## Gd$_3$Pt$_2$Au$_4$In$_3$ in I4/mmm
r2SCAN results
ρ$_{calc}$: 13.23 g/cm³
energy relative to competing phases: 48 meV/atom
cohesive energy: 4.49 eV atom⁻¹
D(E$_F$): 0.46 per eV per atom

## ZrTiNi6 in R-3m
r2SCAN results
ρ$_{calc}$: 8.42 g/cm³
cohesive energy: 5.21 eV atom⁻¹
D(E$_F$): 0.211 per eV per atom

## Hf2VTe2 in I4/mmm
r²SCAN+rVV10 results
ρ$_{calc}$: 9.38 g/cm³
energy relative to competing phases: 38 meV/atom
cohesive energy: 5.28 eV atom⁻¹
D(E$_F$): 0.46 per eV per atom

## Sr3La2Mn2O9 in I4mm
r2SCAN results
ρ$_{calc}$: 5.83 g/cm³
energy relative to competing phases: 39 meV/atom
cohesive energy: 5.80 eV atom⁻¹
D(E$_F$): 0.07 per eV per atom